Computed values

sapphire (aluminum oxide), Ca(Al)–Ge(Al) center, charge +1, spin 1/2, about C1 symmetry, nucleus: O with 4 Al at 1.84 to 1.98 Å, 2.8 Å from the atom with the most spin by r2SCAN on HSE06 geometries (remark: in a test radical the isotropic part was over 25% off the all-electron value) → ¹⁷O isotropic hyperfine coupling constant -4.75 MHz, electron–nuclear dipolar coupling constant T for ¹⁷O (A∥ = A_iso + 2T) -5.29 MHz
beta-gallium(III) oxide, Fe(Ga)–Mg(Ga) center, charge -1, spin 5/2, on the Ga site with 6 O at a mean 2.00 Å and the Ga site with 6 O at a mean 2.00 Å, about C1 symmetry, nucleus: O with 2 Ga at 1.83 to 1.84 Å and 1 Fe at 1.98 Å, 1.98 Å from the atom with the most spin by DD-PBE0 on HSE06 geometries → ¹⁷O isotropic hyperfine coupling constant -15.7 MHz, electron–nuclear dipolar coupling constant T for ¹⁷O (A∥ = A_iso + 2T) -1.98 MHz, eQV_zz/h at the ¹⁷O nucleus 5.90 MHz, Voronoi spin population of the atom 0.098 electrons
monoclinic hafnia [#14], Nb(Hf)–Si(Hf) center, charge -2, spin 1/2, about C1 symmetry, nucleus: O with 1 Si at 1.65 Å, 1 Hf at 2.11 Å and 1 Nb at 2.16 Å, 2.16 Å from the atom with the most spin by DD-PBE0 on HSE06 geometries (remark: may be spin-contaminated) → ¹⁷O isotropic hyperfine coupling constant 55.2 MHz, electron–nuclear dipolar coupling constant T for ¹⁷O (A∥ = A_iso + 2T) 11.2 MHz, eQV_zz/h at the ¹⁷O nucleus -3.26 MHz, Voronoi spin population of the atom 0.016 electrons
tetragonal STO [#140], Ir(Ti) defect, charge 0, spin 1/2, about C1 symmetry, nucleus: O with 1 Ir at 1.95 Å, 1 Ti at 2.00 Å and 3 Sr at 2.65 to 2.77 Å, 1.95 Å from the atom with the most spin by r2SCAN on HSE06 geometries (remark: some of the distortion may be the host's own; in a test radical the isotropic part was over 25% off the all-electron value) → ¹⁷O isotropic hyperfine coupling constant -12.4 MHz, electron–nuclear dipolar coupling constant T for ¹⁷O (A∥ = A_iso + 2T) -15.6 MHz
monoclinic ZrO2 [P21/c], Pd on Zr's site, charge -3, spin 1/2, about C1 symmetry, nucleus: O with 4 Zr at 2.10 to 2.31 Å, 4.59 Å from the atom with the most spin by DD-PBE0 on HSE06 geometries → ¹⁷O isotropic hyperfine coupling constant -2.97 MHz, electron–nuclear dipolar coupling constant T for ¹⁷O (A∥ = A_iso + 2T) -0.81 MHz, eQV_zz/h at the ¹⁷O nucleus -0.75 MHz, Voronoi spin population of the atom 0.005 electrons
HfSiO4 [I41/amd], Ti on Hf's site next to a vacancy of O, charge -1, spin 1/2, about Cs symmetry, nucleus: O with 1 Si at 1.64 Å, 1 Hf at 2.09 Å and 1 Ti at 2.21 Å, 2.21 Å from the atom with the most spin by r2SCAN on HSE06 geometries (remark: in a test radical the isotropic part was over 25% off the all-electron value) → ¹⁷O isotropic hyperfine coupling constant 3.01 MHz, electron–nuclear dipolar coupling constant T for ¹⁷O (A∥ = A_iso + 2T) -0.93 MHz
ordered Hf₀.₅Zr₀.₅O₂ [#7], Al(Hf)–C(O) center, polar orthorhombic phase, Hf and Zr in alternate (001) planes, charge 0, spin 1/2, on the O site with 2 Hf and 1 Zr at a mean 2.11 Å, about C1 symmetry, nucleus: O with 1 Hf at 2.03 Å and 2 Zr at 2.04 to 2.13 Å, 3.06 Å from the atom with the most spin by DD-PBE0 on HSE06 geometries → ¹⁷O isotropic hyperfine coupling constant -10.1 MHz, electron–nuclear dipolar coupling constant T for ¹⁷O (A∥ = A_iso + 2T) -1.97 MHz, eQV_zz/h at the ¹⁷O nucleus -0.68 MHz, Voronoi spin population of the atom 0.017 electrons
zircon (ZrSiO₄), La(Zr)–Y(Zr) center, charge 0, spin 1, about C1 symmetry, nucleus: O with 1 Si at 1.62 Å, 1 Zr at 2.17 Å and 1 Y at 2.62 Å, 6.99 Å from the atom with the most spin by HSE (remark: the defect's images may have set the spin's place) → ¹⁷O isotropic hyperfine coupling constant -16.3 MHz, electron–nuclear dipolar coupling constant T for ¹⁷O (A∥ = A_iso + 2T) -39.5 MHz, eQV_zz/h at the ¹⁷O nucleus -8.57 MHz, EFG asymmetry parameter η 0.79, Voronoi spin population of the atom 0.483 electrons, s-projected spin magnetization within the atom's PAW sphere 0.008 electrons
bixbyite yttria, Al(Y)–Hᵢ center, charge 0, spin 1/2, on the Y site with 6 O at a mean 2.28 Å, about C1 symmetry, nucleus: O with 4 Y at 2.25 to 2.29 Å, 2.59 Å from the atom with the most spin by DD-PBE0 on HSE06 geometries (remark: this charge is never the stable one) → ¹⁷O isotropic hyperfine coupling constant -11.9 MHz, electron–nuclear dipolar coupling constant T for ¹⁷O (A∥ = A_iso + 2T) -6.37 MHz, eQV_zz/h at the ¹⁷O nucleus -0.81 MHz, Voronoi spin population of the atom 0.036 electrons
rutile SnO2 [P42/mnm], Tc on Sn's site, charge +2, spin 1/2, about D2h symmetry, nucleus: O with 1 Tc at 1.89 Å and 2 Sn at 2.21 Å, 1.89 Å from the atom with the most spin, mean of 2 alike by DD-PBE0 on HSE06 geometries → ¹⁷O isotropic hyperfine coupling constant 2.04 MHz, electron–nuclear dipolar coupling constant T for ¹⁷O (A∥ = A_iso + 2T) 2.49 MHz, eQV_zz/h at the ¹⁷O nucleus 2.78 MHz, Voronoi spin population of the atom -0.021 electrons
rutile (titania), Hg(Ti) defect, charge -1, spin 1/2, about Ci symmetry, nucleus: O with 3 Ti at 1.93 to 1.99 Å, 4.59 Å from the atom with the most spin, mean of 4 alike by PBEsol on HSE06 geometries (remark: this charge is never the stable one) → ¹⁷O isotropic hyperfine coupling constant -1.49 MHz, electron–nuclear dipolar coupling constant T for ¹⁷O (A∥ = A_iso + 2T) -2.90 MHz, eQV_zz/h at the ¹⁷O nucleus 1.01 MHz, Voronoi spin population of the atom 0.018 electrons
wurtzite zinc(II) oxide [#186], Ni(Zn) defect, charge 0, spin 1, about Cs symmetry, nucleus: O with 4 Zn at 1.97 to 1.98 Å, 3.18 Å from the atom with the most spin by HSE (remark: rough, as it's sensitive to the k-mesh) → ¹⁷O isotropic hyperfine coupling constant -0.17 MHz, electron–nuclear dipolar coupling constant T for ¹⁷O (A∥ = A_iso + 2T) -0.41 MHz